DFT results

1. CsMnBiCl₆ (P312): r2SCAN electron effective mass 1.27 m_0
2. InGa₃P₂Sb₂ (P4̄m2), substitutional B on the Ga site (next to 4 Sb), 1 in 12: optB88-vdW substitution energy 1.50 eV
3. Pb₃CdSSe₃ (P4mm): HSE06 mean atomic volume 27.2 Å3/atom
4. LaAuGaAl₂, thin (100)-oriented layer, about 9 Å thick ({100} on the underlying tetragonal axes): r2SCAN calculated electronic band gap 0.00 eV
5. NbRh₂Al (P4/mmm), neutral Al vacancy, 32-atom cell: r2SCAN+SOC DOS near E_F (about ±0.4 eV) 0.620 states/eV per atom
6. Heusler-type Mn₃Si, substitutional Zn on the Si site, 1 in 8: PBEsol (remark: doubtful) DOS near E_F (about ±0.4 eV) 0.963 states/eV per atom, spin polarization P close to the Fermi level 69.61 %, total spin moment per cell 6.455 Bohr magnetons, highest spin magnetic moment among all atomic sites 2.270 Bohr magnetons
7. ordered Ge₀.₅Si₂.₅N₄ (I4̄): HSE06 calculated maximum bandgap in the neighbourhood of the Fermi energy 5.253 eV, calculated ε(lowest unoccupied) − ε(highest occupied) 5.253 eV
8. B2 CoGa (Pm-3m), Zr substituting for Co, 1 in 16: PBEsol+DMFT largest long-lived d-shell local moment in the paramagnetic state 0.334 Bohr magnetons, maximum short-time (τ = 0) d-shell moment 1.399 Bohr magnetons
9. Ti₂CoCu (Fm3̄m): PBEsol DOS near E_F (about ±0.4 eV) 1.183 states/eV per atom
10. (010)-oriented V₅Ni surface (Cmmm), 12.0 Å film: r2SCAN surface energy σ 3.14 J/m2
11. (010)-oriented Rb₂BaSn₂Se₄ surface (C2/m), 8.5 Å film: r2SCAN mean nearest-neighbor separation 2.801 Å, geometric slab thickness excluding atomic radii 9.000 Å, minimum distance between any two atoms 2.531 Å
12. Ti4CuNiAl6 (P-3m1): r2SCAN DOS near E_F (about ±0.4 eV) 0.558 states/eV per atom, spin polarization P close to the Fermi level -26.74 %, highest spin magnetic moment among all atomic sites 0.866 Bohr magnetons
13. (0001)-oriented Co₄Ni₃ surface (P6₃/m), 5.9 Å film: MEAM (force field) surface energy σ 1.70 J/m2
14. V₂Ru₃In (P4/mmm), neutral Ru vacancy (4-fold site), 24-atom cell, from the pure elements: MACE-MPA-0 (machine-learned potential) formation energy E_f 1.43 eV
15. AgCoF4 (P2/m): vdW-DF-cx calculated maximum bandgap in the neighbourhood of the Fermi energy 0.845 eV, calculated ε(lowest unoccupied) − ε(highest occupied) 0.104 eV
16. Cu₂Al₂TeSeS₂ (P1): r2SCAN-L (remark: doubtful: it includes the strain energy of another functional's geometry) mixing enthalpy with respect to P4̄ CuAlSeS and P4̄ CuAlTeS 5.025 meV atom⁻¹
17. TiAl3-type Pd₃In (I4/mmm), substitutional Ge on the In site, 1 in 8: r2SCAN+SOC (remark: doubtful: it includes the strain energy of another functional's geometry) substitution energy 0.67 eV
18. Fe₃CoNi₈ (Cmmm): HSE06 DOS near E_F (about ±0.4 eV) 0.184 states/eV per atom, spin polarization P close to the Fermi level 12.96 %, highest spin magnetic moment among all atomic sites 3.435 Bohr magnetons
19. T′-La2CuO4 (I4/mmm), Ta substituting for La, 1 in 10: r2SCAN substitution energy 0.07 eV
20. Al₁₁InSb₁₂ (Cm): SOGGA DOS near E_F (about ±0.4 eV) 0.316 states/eV per atom
21. CaCo₃B₂ (P6/mmm), neutral C interstitial, 36-atom cell: r2SCAN+rVV10 DOS near E_F (about ±0.4 eV) 0.390 states/eV per atom
22. InGeTe₃ (R3̄), free-standing 2D crystal, 2 layers: r2SCAN+D3(BJ) hole conductivity effective mass (directional harmonic mean) 0.296 m_0
23. TiCr₂, thin (101̄0)-oriented layer, about 8 Å thick: r2SCAN DOS near E_F (about ±0.2 eV) 1.056 states/eV per atom
24. MgTl2SiTe3Se (Cm): HSE06 Debye characteristic temperature from elastic data 139.7 K
25. epsilon-In₂S₃, substitutional Y on the In site, 1 in 12: r2SCAN substitution energy -3.86 eV
26. Ti2HfCN2 (P-3m1), O substituting for N (site 3 of 3), 1 in 16: r2SCAN substitution energy -1.45 eV
27. Pb₂CdSn₃S₆ (P1̄), neutral Sn vacancy (5-fold site), 36-atom cell: PBEsol average nearest-neighbor outward relaxation at the defect site 0.091 Å, maximum host-atom displacement Δr_max 0.646 Å
28. In4NP2As (P1), Fe substituting for In (site 3 of 4), 1 in 16: r2SCAN unit-cell edge length a 4.024 Å, b 6.963 Å, unit cell dimension c 6.998 Å, ⟨d⟩ from the doped site to its 4 NNs 2.259 Å, per-atom volume change ΔV/V_0 -1.752 %
29. CdS (P6₃mc): HSE06 calculated maximum bandgap in the neighbourhood of the Fermi energy 1.952 eV, calculated ε(lowest unoccupied) − ε(highest occupied) 1.952 eV [experiment: CdS (hexagonal (greenockite)): band gap 2.42 eV (direct)]
30. SnZnTe₂ (P6₃mc), free-standing 2D crystal, 1 layer: PET-OMAD-S+D3(BJ) (machine-learned potential) formation enthalpy -0.01 eV/atom
31. MgLa₂Zn₃In₄ (C222), substitutional Ge on the In site (site 2 of 3), 1 in 12: PET-OMAD-S (machine-learned potential) substitution energy -0.02 eV
32. RaHN (I4mm), neutral Ra vacancy, 24-atom cell: OFR2 total spin moment per cell 2 Bohr magnetons, highest spin magnetic moment among all atomic sites 0.244 Bohr magnetons